* AuAgCo4Hf2 (I4/mmm, #139): LDA+SOC (remark: doubtful: it includes the strain energy of another functional's geometry) mixing energy relative to HfCo2Au and HfCo2Ag in the P4/mmm structure -1.678 meV per atom